{"compound": "AgMnO3", "space_group": "Im-3", "method": "r2SCAN+U", "CIE L*": 61, "CIELAB a*": -3, "CIELAB b*": -4, "C*": 5}
{"compound": "SrMgCu2Zn", "space_group": "Imm2", "method": "r2SCAN", "ΔHf [eV per atom]": -0.05}
{"compound": "Y2RhPd", "space_group": "P4/mmm", "method": "r2SCAN", "V/N [Å³/atom]": 20.7}
{"compound": "PtGaSn", "space_group": "F-43m", "method": "r2SCAN", "volume-normalized absorption cross section of a small nanosphere in water (400–700 nm) [μm²/μm³]": 17, "volume-normalized absorption cross section of a small nanosphere in water (700–1350 nm) [μm²/μm³]": 5.6}
{"compound": "IrPtP", "space_group": "F-43m", "method": "r2SCAN", "ΔHf [eV per atom]": -0.35}
{"compound": "PbGd2I2", "space_group": "P-3m1", "method": "r2SCAN+rVV10 shifted to the HSE06 gap", "zero-frequency electronic refractive index": 3.60, "optical permittivity ε_opt": 13.0, "n(589 nm)": 2.21, "birefringence in the long-wavelength limit": 0.944, "birefringence value (Δn) at λ = 589 nm": 1.480, "absorption threshold for vertical transitions at α = 1 μm⁻¹ [eV]": 0.79}
{"compound": "La12Co6Zn", "space_group": "Im-3", "method": "r2SCAN+SOC", "MAE/V [MJ/m³]": 0.12, "magnetocrystalline anisotropy energy [meV per magnetic atom]": 0.067}
{"compound": "ThCr2Si2-type PrNi2As2", "space_group": "I4/mmm", "method": "r2SCAN", "incompressibility [GPa]": 111}
{"compound": "MnFeRhAl", "space_group": "P-4m2", "method": "r2SCAN", "per-atom electron population of the occupied Al(3p) states": 2.5, "DOS-weighted average of E − EF over occupied Al 3p states [eV]": -3.72}
{"compound": "LaRuSbO6", "space_group": "P312", "method": "r2SCAN", "density [g/cm³]": 6.09}
{"compound": "Sr3AgAu2", "space_group": "Cmmm", "method": "r2SCAN", "electric field gradient Vzz at Ag [×10²¹ V/m²]": 1.03, "Ag quadrupolar asymmetry parameter ηQ": 0.54}
{"compound": "Ni5Pt4Au", "space_group": "P4/mmm", "method": "r2SCAN", "net spin moment [μB/atom]": 0.58}
{"compound": "BaNi2Ge2", "space_group": "Pnma", "method": "r2SCAN", "Ba 5d projected DOS at the Fermi level (states/eV per Ba atom)": 0.25, "Ni 3d projected DOS at the Fermi level (states/eV per Ni atom)": 0.32, "Ge 4s projected DOS at the Fermi level (states/eV per Ge atom)": 0.032, "Ge 4p projected DOS at the Fermi level (states/eV per Ge atom)": 0.30}
{"compound": "Sc3FeGa3Ge2", "space_group": "P-62m", "method": "r2SCAN", "shear modulus G [GPa]": 69.0, "E [GPa]": 168, "negative ratio of transverse to axial strain": 0.22, "density [g/cm³]": 5.94, "bulk modulus under hydrostatic loading [GPa]": 98.2, "universal anisotropic index": 0.17}
{"compound": "ordered MgTe0.5S0.5", "space_group": "R3m", "method": "r2SCAN+rVV10", "energy separation between the two highest valence bands [eV]": 0.00}
{"compound": "Pd5Cu2Si", "space_group": "Pbam", "method": "r2SCAN", "unscreened intraband plasma energy [eV]": 4.00, "minimum unscreened plasma energy over polarizations [eV]": 3.62, "quasi-static Q_LSPR (−ε1/ε2) at 633 nm": 0.43, "absorptance averaged over the solar spectrum in the opaque limit [%]": 36, "daylight transmission at 10 nm thickness [%]": 27, "hyperbolic bandwidth [eV]": 0.00}